Simulation summary

crystal  space group  system  functional  volume [Å³ per atom]
Al₂GaN₃  C222  pressurized to 5 GPa  PET-OMat-S+D3(BJ) (machine-learned potential)  10.5